First-principles data

- VMn₃ (space group No. 221): PBEsol DOS near E_F (about ±0.2 eV) 1.494 states/eV per atom, Fermi velocity averaged over the Fermi surface 3.608 10⁵ m/s
- CaIrPb₂ (space group No. 63), -1% biaxial strain parallel to (001): r2SCAN DOS near E_F (about ±0.2 eV) 0.484 states/eV per atom, E_strain 1.195 meV/atom, direction-averaged in-plane stress σ_ip (positive for tension) -0.750 GPa
- SiBiS (space group No. 12), keeping the GeBiS lattice: rev-vdW-DF2 DOS near E_F (about ±0.2 eV) 0.163 states/eV per atom
- Co₂FeNi₆ (space group No. 12): BLYP DOS near E_F (about ±0.2 eV) 1.079 states/eV per atom, degree of spin polarisation around E_F -70.77 %, largest single-site spin moment (m_max) 2.639 μB
- PdAuAg₂Sn₆ (space group No. 3), [100] axis strained by +1.6%, remaining dimensions unchanged: r2SCAN DOS near E_F (about ±0.2 eV) 0.387 states/eV per atom, E_strain 1.565 meV/atom, uniaxial normal stress (compression negative) 1.384 GPa
- CeNi3B2 (space group P6/mmm): SOGGA DOS near E_F (about ±0.2 eV) 1.356 states/eV per atom
- Hf₂CrNi (space group No. 123), keeping the Hf₂CrPt lattice: r²SCAN+SOC DOS near E_F (about ±0.2 eV) 1.000 states/eV per atom, largest single-site spin moment (m_max) 2.222 μB, largest absolute orbital contribution to an atom's magnetic moment 0.092 μB
- Ti₅ZnPb₂ (space group No. 139), keeping the Ti₅ZnGa₂ lattice: PBEsol DOS near E_F (about ±0.2 eV) 0.919 states/eV per atom
- TiNbMo₅ (space group No. 42), [010] axis strained by +1%, remaining dimensions unchanged: PBEsol DOS near E_F (about ±0.2 eV) 0.822 states/eV per atom, E_strain 1.491 meV/atom, uniaxial normal stress (compression negative) 3.483 GPa
- H₂V₂O₅ (space group No. 12), -1.2% biaxial strain parallel to (001): PBEsol DOS near E_F (about ±0.2 eV) 0.299 states/eV per atom, degree of spin polarisation around E_F 79.39 %, largest single-site spin moment (m_max) 0.967 μB, E_strain 2.828 meV/atom, direction-averaged in-plane stress σ_ip (positive for tension) -3.558 GPa
- NiAs-type IrSn, -1.5% biaxial strain parallel to (11-20): r2SCAN DOS near E_F (about ±0.2 eV) 0.386 states/eV per atom, Fermi velocity averaged over the Fermi surface 7.981 10⁵ m/s, E_strain 7.228 meV/atom, direction-averaged in-plane stress σ_ip (positive for tension) -3.721 GPa
- CoPd₅Si₃ (space group No. 119): r2SCAN DOS near E_F (about ±0.2 eV) 0.336 states/eV per atom, Hill shear modulus 59.69 GPa, Young's modulus (Voigt–Reuss–Hill average) 161.3 GPa, elastic stiffness coefficient c11 261.2 GPa, elastic stiffness coefficient c12 154.6 GPa, elastic stiffness coefficient c13 125.2 GPa
- FeCu₇ (space group No. 225): MVS (remark: not the ground state) DOS near E_F (about ±0.2 eV) 0.839 states/eV per atom, degree of spin polarisation around E_F -65.34 %, largest single-site spin moment (m_max) 3.148 μB
- CuSnOS (space group P4/nmm): r²SCAN+rVV10 DOS near E_F (about ±0.2 eV) 0.383 states/eV per atom
- V₂PtNi₃ (space group No. 123): r2SCAN DOS near E_F (about ±0.2 eV) 1.114 states/eV per atom, Hill shear modulus 81.54 GPa, Young's modulus (Voigt–Reuss–Hill average) 219.1 GPa, elastic stiffness coefficient c11 401.2 GPa, elastic stiffness coefficient c12 129.1 GPa, elastic stiffness coefficient c13 180.8 GPa
- AlAuB4 (space group P6/mmm): HSE12s DOS near E_F (about ±0.2 eV) 0.103 states/eV per atom
- cubic Laves phase UAl₂, +2% uniaxial strain parallel to [001]: TM DOS near E_F (about ±0.2 eV) 1.655 states/eV per atom, degree of spin polarisation around E_F 43.32 %, largest single-site spin moment (m_max) 2.284 μB, E_strain 4.443 meV/atom, uniaxial normal stress (compression negative) 3.806 GPa
- D019 Fe₃Ga (space group No. 194), -1% uniaxial strain parallel to [0001]: LDA DOS near E_F (about ±0.2 eV) 0.877 states/eV per atom, degree of spin polarisation around E_F 24.12 %, largest single-site spin moment (m_max) 1.972 μB, E_strain 1.031 meV/atom, uniaxial normal stress (compression negative) -3.171 GPa [experiment: unstrained Fe3Ga (Fm-3m): ordered moment = 2.18 μB (for Fe, 298 K, site D)]
- Pb5C3Ge2 (space group P3m1): r2SCAN DOS near E_F (about ±0.2 eV) 0.272 states/eV per atom
- ZrP (space group P63/mmc): TM DOS near E_F (about ±0.2 eV) 0.543 states/eV per atom, Fermi velocity averaged over the Fermi surface 4.553 10⁵ m/s
- WAg (space group No. 221), at a pressure of 12 GPa: PBEsol DOS near E_F (about ±0.2 eV) 1.171 states/eV per atom, Fermi velocity averaged over the Fermi surface 4.085 10⁵ m/s
- Co₄Ag (space group No. 166): PBEsol DOS near E_F (about ±0.2 eV) 0.911 states/eV per atom, degree of spin polarisation around E_F -66.62 %, largest single-site spin moment (m_max) 1.728 μB
- Mo₂ReS₄Se₂ (space group No. 8), +0.75% biaxial strain parallel to (001): rev-vdW-DF2 (remark: doubtful: the average over energy may be far from the value at the Fermi level itself, and can even change the other way) DOS near E_F (about ±0.2 eV) 0.606 states/eV per atom
- Mn₂Ta₅ (space group No. 139): PBEsol DOS near E_F (about ±0.2 eV) 1.092 states/eV per atom, degree of spin polarisation around E_F 20.03 %, largest single-site spin moment (m_max) 0.418 μB